When trigonal ZrP2O6H2 [P-3m1, #164] is calculated with HSE06+D3(BJ), the calculated E_g is 6.2 eV.